First-principles data

We ran rev-vdW-DF2 on an ordered monolayer of the phosphonic acid C12H24F3O3P (R-PO(OH)2 → RPO3H* + H*, R = 12,12,12-trifluorododecyl, H* on a surface anion) on bare SnO2(110) in the rutile structure (4.66 molecules per square nanometre, with 2 in the computational cell) (remark: this kind of calculation missed its lab check; sensitive to the slab's thickness; such changes were mostly too negative; not every molecule is bonded to the surface) and found that its WF shift vs. uncoated substrate (flat-band vacuum-level step) is -0.25 eV.